(110) Sc2NiIn surface (P4/mmm), 11.2-Å-thick slab by HSE06 (remark: doubtful: it includes the strain energy of another functional's geometry) -> surface energy 1.2 J/m2